bare, unpassivated (100) TiN, surface Ti atom (bonded to 5 N, and to O of the adsorbate; 0.1 Å below the adsorbate-free surface's top heavy atom; one of 2 alike) beside reacted hexafluoroacetylacetone (enol) (split into C5H2F5O2 (on Ti) and F (on Ti)), surface concentration Γ = 0.86 nm⁻² by r²SCAN+rVV10 (remark: other products may be lower) -> minimum Ti–N bond length 2.06 Å, d_max(Ti–N) 2.14 Å, surface–adsorbate Ti–O bond length 2.24 Å